r²SCAN run on IrCoSi4 (space group P4/mmm, #123) finished: volume = 14 Å³/atom